| Compound | System | Theory | B-I distance [Å] |
|---|---|---|---|
| gaseous BI⁻ | doublet, anion of: boron monoiodide | ωB97X-D3(BJ) | 2.370 |